Simulation summary

## tetragonal BeLi2O2 (I-42d)
an optimally tuned hybrid (PBE-based) results
theoretical difference between the minimum direct gap and the fundamental gap with the optimally tuned hybrid functional: 0.00 eV
tuned percentage of short-range HF exchange: 35.5 %
quadratic spread of the Wannier function used to tune the functional: 0.88 Å²

## monoclinic Ta17HfMnLi17O36 (Cm)
r2SCAN meta-GGA results
remark: the magnetic order is undecided
maximum on-site magnetic moment: 4.09 μB
saturation magnetization: 0.08 T
lowest energy among non-FM spin configurations, referenced to FM: 0.0 meV per magnetic atom

## orthorhombic boron nitride (Fmm2)
r2SCAN+rVV10 results
theoretical E_gap: 3.89 eV
experiment: BN (phase not stated): band gap 6.4 eV (300 K, indirect)

## triclinic Mo5PtLi12O24 (P1)
HSE06 hybrid DFT results
theoretical lowest direct bandgap: 2.81 eV
theoretical band gap in the presence of spin-orbit coupling: 2.71 eV
calculated density: 3.39 g/cm³
signed distance to the hull of all other phases (positive above): 77 meV/atom

## monoclinic GaPbF7 (P2_1/c)
r2SCAN+rVV10 results
shear modulus: 47 GPa
E-modulus: 114 GPa

## trigonal Pd17La2Sr5 (P-3m1), V_Pd[0]
r2SCAN meta-GGA results
vacancy-induced change in total magnetic moment: 0.00 μB

## tetragonal Hg7TiMg8 (P4/mmm), (114) facet
r2SCAN meta-GGA results
remark: on (114), with the saddle 0.31 eV below the gas
r2SCAN activation energy for H2 dissociation from the gas phase: 0 eV

## LiCuZnSiS4 (P-421m)
HSE06 hybrid DFT results
theoretical lowest direct bandgap: 1.22 eV
calculated density: 3.09 g/cm³